First-principles data

Task: estimate the r²SCAN result for B at the Σ9 symmetric tilt GB in bcc W with boundary plane (114) and tilt axis [1-10] (1.17 solute atoms/nm²) (remark: this method missed its lab check).
Answer: segregation energy from its most stable site in bulk W (negative if bound) (most stable site) -4.23 eV